Pt2GeBi (Pbcm) by hybrid DFT (HSE06) (remark: doubtful: it includes the strain energy of another functional's geometry) => formation energy -0.4 eV per atom
AuAg4 (I4/m, #87) by DFT (PBEsol) => formation energy 0.0 eV per atom
La3Bi2S (P-3m1, #164) by DFT-LDA (remark: doubtful: it includes the strain energy of another functional's geometry) => formation energy -1.4 eV per atom
Co3Pt3Ni (R3m, #160) by MACE-MPA-0 (machine-learned potential) => formation energy 0.0 eV per atom
ordered Mg0.5Cd0.5S0.5Se0.5 (Cm, #8) by DFT (r2SCAN) => formation energy -1.2 eV per atom
Cs2MgFeH6 (P-3m1) by DFT (r2SCAN) => formation energy -0.3 eV per atom
CaSn2S5 (P-1, #2) by vdW-DF (remark: doubtful: it includes the strain energy of another functional's geometry) => formation energy -0.8 eV per atom
Sc4SbTeS3 (Cm, #8) by DFT (r2SCAN) => formation energy -1.8 eV per atom
ordered CoGa0.8Al0.2 (P4/mmm, #123) by DFT (PBEsol) => formation energy -0.4 eV per atom
ScZrRuGa (P4mm) by hybrid DFT (HSE06) (remark: doubtful: it includes the strain energy of another functional's geometry) => formation energy -0.8 eV per atom
CuRu2PtZn (C2/c, #15) by PET-OMAD-S (machine-learned potential) => formation energy 0.1 eV per atom
Zr3GeO (Cmcm, #63) by DFT-LDA (remark: doubtful: it includes the strain energy of another functional's geometry) => formation energy -1.7 eV per atom
BaIrPtS6 (P312, #149) by optB86b-vdW (remark: doubtful: it includes the strain energy of another functional's geometry) => formation energy -0.6 eV per atom
ScCu5 (F-43m, #216) by PET-MAD-S 1.6 (machine-learned potential) => formation energy -0.2 eV per atom
SrMg2Rh (R3m, #160) by DFT (PBEsol) => formation energy -0.2 eV per atom
Cs3Cl2Br (P-3m1, #164) by DFT (PBEsol) => formation energy -2.0 eV per atom
RbNa2Au3Sb2 (R-3m) by SevenNet-l3i5+D3(BJ) (machine-learned potential) => formation energy -0.4 eV per atom
YInI6 (C2, #5), free-standing 2D crystal, thickness 1 layer by DFT (r2SCAN) (remark: doubtful: it includes the strain energy of another functional's geometry) => formation energy -1.3 eV per atom
PbSn2SSe2 (I4/mmm, #139) by DFT (r2SCAN) (remark: doubtful: it includes the strain energy of another functional's geometry) => formation energy -0.5 eV per atom
Mn4Cr3Ru (Pmmm, #47) by OFR2 (remark: doubtful) => formation energy 0.0 eV per atom
RhNiAl2 (P4/mmm, #123) by SevenNet-0 (machine-learned potential) => formation energy -0.9 eV per atom
K2YScTe8 (P422, #89) by DFT (r2SCAN) => formation energy -1.0 eV per atom
HfTaS2Se2 (Cm, #8), free-standing 2D crystal, thickness 1 layer by HSE06+D3(BJ) (remark: doubtful: it includes the strain energy of another functional's geometry) => formation energy -1.2 eV per atom
Ti6V6CrCu2 (Fmmm, #69) by MACE-MPA-0 (machine-learned potential) => formation energy 0.0 eV per atom
LaIr2SnSb (P4/nmm, #129) by TM (remark: doubtful: it includes the strain energy of another functional's geometry) => formation energy -0.7 eV per atom
Ca2LaCu (P4mm) by vdW-DF3-opt1 (remark: doubtful: it includes the strain energy of another functional's geometry) => formation energy 0.0 eV per atom
Nb2Mo2O11 (R-3m, #166) by rVV10 => formation energy -2.4 eV per atom
Ti4V2C3N3 (P3m1) by WC (remark: doubtful: it includes the strain energy of another functional's geometry) => formation energy -1.3 eV per atom
Co3Al4 (R3m, #160) by SevenNet-l3i5 (machine-learned potential) => formation energy -0.2 eV per atom
In3Au2Sb3P2 (C2/m, #12) by MACE-MPA-0 (machine-learned potential) => formation energy 0.0 eV per atom
V2NiSi2 (C2/m, #12) by DFT (r2SCAN) => formation energy -0.5 eV per atom
YPt2Sn (P63/mmc) by SevenNet-l3i5 (machine-learned potential) => formation energy -1.0 eV per atom